compound; system; theory; remark; result
B at the Σ5 CSL twist boundary on the (001) plane of fcc Rh; interstitial dopant, areal concentration 1.38×10¹⁸ m⁻²; LAK + Landauer transport; "the same calculation in r2SCAN missed its lab check on pure metals' clean boundaries; the solute changed the boundary's structure; may not be converged"; "specific resistance added to the clean boundary's 0.005 fΩ m²; specific resistance 0.380 fΩ m²; mean electron reflection probability 47.7 %; Landauer conductance per area 1.256 ×10¹⁵ S/m²"
Zn at the Σ3(111)[11̄0] symmetric tilt CTB of fcc Cu; substituted for Cu, areal solute concentration 1.51 atoms/nm²; r2SCAN + Landauer transport; "this method missed its lab check on pure metals' clean boundaries; the solute hardly binds there; the solute's site lies off the boundary plane; may not be converged"; "specific resistance added to the clean boundary's -0.0057 fΩ m²; specific resistance 0.0194 fΩ m²; mean electron reflection probability 2.12 %; Landauer conductance per area 1.092 ×10¹⁵ S/m²"
interstitial C at a Σ17 61.9° (1 5̄ 5)/(7̄ 1̄ 1) asymmetric GB in bcc Mo; position 2 in the MLIP stability order of 64 sites (most stable = 1), coverage of 0.71 solute atoms per nm²; r2SCAN + Landauer transport; this method missed its lab check on pure metals' clean boundaries; "specific resistance added to the clean boundary's -0.009 fΩ m²; specific resistance 0.943 fΩ m²; mean electron reflection probability (incident from the (1 -5 5) grain) 51.8 %; mean electron reflection probability (incident from the (-7 -1 1) grain) 54.4 %; Landauer conductance per area 0.5635 ×10¹⁵ S/m²"
H interstitial at the Σ5 (310)[001] symmetric tilt GB of CsCl-structured NiAl; solute coverage of 3.86 nm⁻²; LAK + Landauer transport; the same calculation in r2SCAN missed its lab check on pure metals' clean boundaries; "specific resistance added to the clean boundary's 0.124 fΩ m²; specific resistance 0.718 fΩ m²; mean electron reflection probability 41.8 %; Landauer conductance per area 0.5812 ×10¹⁵ S/m²"
Si on the Al site at the (101)[010] symmetric tilt grain boundary of θ-CuAl₂; solute coverage of 4.34 nm⁻²; PBEsol + Landauer transport; "the same calculation in r2SCAN missed its lab check on pure metals' clean boundaries; a lower structure of the clean boundary exists; may not be converged"; "specific resistance added to the clean boundary's 0.107 fΩ m²; specific resistance 0.745 fΩ m²; mean electron reflection probability 43.0 %; Landauer conductance per area 0.5772 ×10¹⁵ S/m²"
C11b MoSi₂ bicrystal with S-for-Mo substitution at its (112)[11̄0] symmetric tilt boundary; solute coverage of 1.22 nm⁻²; LAK + Landauer transport; "the same calculation in r2SCAN missed its lab check on pure metals' clean boundaries; may not be converged; sensitive to the cell, as the crystal has few channels"; "specific resistance added to the clean boundary's 8.3 fΩ m²; specific resistance 24.7 fΩ m²; mean electron reflection probability 74.1 %; Landauer conductance per area 0.03005 ×10¹⁵ S/m²"
Co at the Σ3 (111)[1-10] symmetric tilt grain boundary in bcc W; interstitial, 2.87 solute atoms per nm²; r2SCAN + Landauer transport; "this method missed its lab check on pure metals' clean boundaries; may not be converged"; "specific resistance added to the clean boundary's -0.37 fΩ m²; specific resistance 1.10 fΩ m²; mean electron reflection probability 48.3 %; Landauer conductance per area 0.4371 ×10¹⁵ S/m²"
interstitial O at the asymmetric 52.2° grain boundary (3 -4 0)/(2 -11 10) (Σ75) in fcc Ir; site ranked 1 of 132 from the most stable by a learned potential, 0.9 solute atoms per nm²; LAK + Landauer transport; the same calculation in r2SCAN missed its lab check on pure metals' clean boundaries; "specific resistance added to the clean boundary's 0.025 fΩ m²; specific resistance 0.641 fΩ m²; mean electron reflection probability (incident from the (3 -4 0) grain) 56.4 %; mean electron reflection probability (incident from the (2 -11 10) grain) 55.7 %; Landauer conductance per area 0.8746 ×10¹⁵ S/m²"
Σ9 (221) symmetric tilt grain boundary about the [11̄0] axis in CsCl-type RuAl with Ru in place of Al; solute coverage of 1.25 nm⁻²; PBEsol + Landauer transport; "the same calculation in r2SCAN missed its lab check on pure metals' clean boundaries; may not be converged"; "specific resistance added to the clean boundary's 0.31 fΩ m²; specific resistance 1.13 fΩ m²; mean electron reflection probability 60.9 %; Landauer conductance per area 0.5390 ×10¹⁵ S/m²"
Al substituting for Sc at the Σ11 (113)[1-10] symmetric tilt grain boundary in L12 Al3Sc; solute coverage of 0.9 nm⁻²; r2SCAN + Landauer transport; "this method missed its lab check on pure metals' clean boundaries; may not be converged"; "specific resistance added to the clean boundary's -0.18 fΩ m²; specific resistance 1.56 fΩ m²; mean electron reflection probability 47.1 %; Landauer conductance per area 0.3027 ×10¹⁵ S/m²"
substitutional Cl (Si site) at the (011) twin boundary of NiSi in the MnP structure; solute coverage of 1.51 nm⁻²; LAK + Landauer transport; "the same calculation in r2SCAN missed its lab check on pure metals' clean boundaries; may not be converged"; "specific resistance added to the clean boundary's 0.23 fΩ m²; specific resistance 2.11 fΩ m²; mean electron reflection probability 54.2 %; Landauer conductance per area 0.2564 ×10¹⁵ S/m²"
P at the (20-21)[1-210] symmetric tilt grain boundary in hcp Ru; substituting for Ru, 1.39 solute atoms per nm²; r2SCAN + Landauer transport; "this method missed its lab check on pure metals' clean boundaries; may not be converged"; "specific resistance added to the clean boundary's 0.070 fΩ m²; specific resistance 0.536 fΩ m²; mean electron reflection probability 44.6 %; Landauer conductance per area 0.8321 ×10¹⁵ S/m²"